According to r²SCAN with hybrid band edges, a-Ti0.6Ba0.4O1.6 on a GaN substrate (remark: a learned potential made the glass) has a hole barrier of 0.892 eV.
According to r²SCAN+rVV10, P63/mmc Tb(10-10) on R-3m NaTmS2(10-14) (remark: this method failed a lab check: work of separation) has a work of separation of 1.01 J/m².
At the r²SCAN+rVV10 with HSE06 band edges level, a film of Cu2CdSiTe4(001) on CaTe(100) shows a valence offset (film less substrate) of 0.37 eV and a conduction offset (film less substrate) of -0.52 eV.
According to r²SCAN, a-TbYO3 on a GaN substrate (remark: a learned potential made the glass) has an insulator density of 6.456 g/cm³ and an insulator's optical permittivity of 3.854.
At the r²SCAN+rVV10 with HSE06 band edges level, P63/mmc NiSb(10-11) on Fm-3m KF(100) (remark: this method failed a lab check: a barrier's change between two metals on one substrate) shows an electron barrier of 2.90 eV and a hole barrier of 5.50 eV.
At the r²SCAN+rVV10 with HSE06 band edges level, NiGe(101)/TaRuSb(110) (remark: this method failed a lab check: a barrier's change between two metals on one substrate) shows an electron barrier of 0.52 eV and a hole barrier of 0.72 eV.
According to r²SCAN, a-Ga0.8Ti0.2O1.16N0.29 on a SiGe3 substrate (remark: a learned potential made the glass; this method failed its lab check) has an insulator density of 4.739 g/cm³ and an insulator's optical permittivity of 4.139.
At the r²SCAN with HSE06 band edges level, Ru2Si/diamond(100) (remark: this method failed its lab check) shows an electron barrier of 4.53 eV and a hole barrier of 0.76 eV.
According to HSE06 with r²SCAN's spin-orbit shift, the Sb2Te2Se/PtSe2 vdW heterojunction has a calculated lower sheet's gap of 1.741 eV and a calculated upper sheet's gap of 0.762 eV.
According to r²SCAN+rVV10, BaZrO3(100) on top of TeO3(10-11) has a work of separation of 1.24 J/m², a shortest distance across of 1.88 Å and an interface dipole of -1.13 eV.
At the r²SCAN with HSE06 band edges level, MgIn/CdSe(0001) (remark: this method failed its lab check) shows an electron barrier of -0.35 eV and a hole barrier of 1.77 eV.
According to r²SCAN+rVV10 with HSE06 band edges, the WSe2/GeH vdW heterojunction (remark: this method failed a lab check: barrier for holes) has a hole barrier from the lower sheet into the upper of 0.125 eV.
According to r²SCAN+rVV10 with HSE06 band edges, ScRh3(111)/Al4CO4(010) (remark: this method failed a lab check: a barrier's change between two metals on one substrate) has an electron barrier of 2.27 eV and a hole barrier of 2.94 eV.
At the r²SCAN+rVV10 level, ThP(100) on top of rhombohedral CuAlO2(01-12) shows a shortest distance across of 2.16 Å and an interface dipole of -0.41 eV.
At the a dielectric-dependent hybrid with spin–orbit coupling level, the BaZrxSn1−xO3 (x = 0.5)/Sr0.5Pb0.5Zr0.75Hf0.25O3 heterojunction, pseudomorphic on Sr0.5Pb0.5Zr0.75Hf0.25O3(001) (remark: this method failed a lab check: barrier for electrons) shows an electron barrier from the first layer into the second of -1.042 eV.
At the r²SCAN+rVV10 level, HgIn(01-12) on top of OsP2(010) shows a shortest distance across of 2.68 Å and an interface dipole of -0.99 eV.
According to r²SCAN with HSE06 band edges, PtCoO2/SiGe(100) (remark: this method failed its lab check) has an electron barrier of 0.89 eV and a hole barrier of 0.14 eV.
At the HSE06 with spin–orbit coupling level, the InAs/In0.875Al0.125As0.8125P0.1875 heterojunction, pseudomorphic on InAs(001) shows an electron barrier from the first layer into the second of 0.247 eV, a hole barrier from the first layer into the second of 0.059 eV, a calculated first layer's gap of 0.300 eV and a calculated second layer's gap of 0.606 eV.
According to r²SCAN+rVV10 with HSE06 band edges, a film of ZnSe(110) on AlP(110) has a valence offset (film less substrate) of 0.03 eV.
According to r²SCAN+rVV10, Ti2AlC(0001) on top of CdZnTe2(100) [zincblende (110)] has a shortest distance across of 2.68 Å and an interface dipole of 0.65 eV.
At the r²SCAN+rVV10 level, Co2B(101) on top of PdP2O6(210) shows a shortest distance across of 1.46 Å and an interface dipole of -3.67 eV.
According to r²SCAN, W3Ni deposited on a-Al2O3 (remark: a learned potential made the glass; this method failed a lab check: effective work function on HfO₂) has an effective work function of 4.155 eV.
At the r²SCAN+rVV10 level, Sc2O3(110) on top of Si(110) shows a work of separation of 1.26 J/m², a shortest distance across of 1.70 Å and an interface dipole of -2.59 eV.
At the r²SCAN+rVV10 level, HfO2(011) (Pbca) on top of Mo2N(101), which rearranged (remark: an idealized interface; this method failed its lab check) shows an inverse interface capacitance with frozen ions of -0.3 m²/F and an added equivalent oxide thickness with frozen ions of -0.1 Å.